DFT results

gaseous WEtF5 (name: ethylpentafluorotungsten) was studied in ωB97M-V//ωB97X-D3(BJ), where its contribution of carbon 2p atomic orbitals to the molecular orbital that loses an electron on vertical ionization equals 48 %, its contribution of tungsten 5d atomic orbitals to the molecular orbital that loses an electron on vertical ionization equals 18 %, its contribution of fluorine 2p atomic orbitals to the molecular orbital that loses an electron on vertical ionization equals 15 %, its contribution of hydrogen 1s atomic orbitals to the molecular orbital that loses an electron on vertical ionization equals 14 % and its rms radius of the hole orbital for vertical ionization equals 1.8 Å. gaseous AsH2Ph (name: phenylarsine) was studied in ωB97M-V//ωB97X-D3(BJ), where its contribution of carbon 2p atomic orbitals to the molecular orbital that loses an electron on vertical ionization equals 93 %, its contribution of hydrogen 1s atomic orbitals to the molecular orbital that loses an electron on vertical ionization equals 4 % and its rms radius of the hole orbital for vertical ionization equals 1.9 Å. gaseous AlPhCl2 (name: dichloro(phenyl)aluminium) was studied in ωB97M-V//ωB97X-D3(BJ), where its contribution of carbon 2p atomic orbitals to the molecular orbital that loses an electron on vertical ionization equals 98 % and its rms radius of the hole orbital for vertical ionization equals 1.8 Å. gaseous HfMeF3 (name: trifluoro(methyl)hafnium) was studied in ωB97M-V//ωB97X-D3(BJ), where its contribution of carbon 2p atomic orbitals to the molecular orbital that loses an electron on vertical ionization equals 71 %, its contribution of hafnium 5d atomic orbitals to the molecular orbital that loses an electron on vertical ionization equals 12 %, its contribution of hafnium 6s atomic orbitals to the molecular orbital that loses an electron on vertical ionization equals 5 %, its contribution of hydrogen 1s atomic orbitals to the molecular orbital that loses an electron on vertical ionization equals 4 % and its rms radius of the hole orbital for vertical ionization equals 1.3 Å. Within ωB97M-V//ωB97X-D3(BJ), gaseous CH2=CF (name: 1-fluorovinyl radical) (remark: spin-contaminated) is found to have a contribution of carbon 2p atomic orbitals to the molecular orbital that loses an electron on vertical ionization of 58 %, a contribution of carbon 2s atomic orbitals to the molecular orbital that loses an electron on vertical ionization of 15 %, a contribution of fluorine 2p atomic orbitals to the molecular orbital that loses an electron on vertical ionization of 15 %, a contribution of hydrogen 1s atomic orbitals to the molecular orbital that loses an electron on vertical ionization of 8 %, a share of the vertical-ionization hole orbital not accounted for by the isolated atoms' occupied shells of 4 % and an rms radius of the hole orbital for vertical ionization of 1.3 Å. Within ωB97M-V//ωB97X-D3(BJ), gaseous AlMe2(NCO) (name: (isocyanato)dimethylaluminium) is found to have a contribution of carbon 2p atomic orbitals to the molecular orbital that loses an electron on vertical ionization of 57 %, a contribution of nitrogen 2p atomic orbitals to the molecular orbital that loses an electron on vertical ionization of 20 %, a contribution of oxygen 2p atomic orbitals to the molecular orbital that loses an electron on vertical ionization of 11 %, a contribution of aluminum 3p atomic orbitals to the molecular orbital that loses an electron on vertical ionization of 4 % and an rms radius of the hole orbital for vertical ionization of 2.3 Å. gaseous Ni(EtCp)(OH) (name: (ethylcyclopentadienyl)(hydroxo)nickel) was studied in ωB97M-V//ωB97X-D3(BJ) (remark: spin-contaminated), where its contribution of carbon 2p atomic orbitals to the molecular orbital that loses an electron on vertical ionization equals 79 %, its contribution of nickel 3d atomic orbitals to the molecular orbital that loses an electron on vertical ionization equals 12 %, its contribution of oxygen 2p atomic orbitals to the molecular orbital that loses an electron on vertical ionization equals 5 % and its rms radius of the hole orbital for vertical ionization equals 1.9 Å. gaseous AlEt2Cl (name: chlorodiethylaluminium) was studied in ωB97M-V//ωB97X-D3(BJ), where its contribution of carbon 2p atomic orbitals to the molecular orbital that loses an electron on vertical ionization equals 70 %, its contribution of hydrogen 1s atomic orbitals to the molecular orbital that loses an electron on vertical ionization equals 12 %, its contribution of aluminum 3p atomic orbitals to the molecular orbital that loses an electron on vertical ionization equals 7 %, its contribution of chlorine 3p atomic orbitals to the molecular orbital that loses an electron on vertical ionization equals 5 % and its rms radius of the hole orbital for vertical ionization equals 2.3 Å.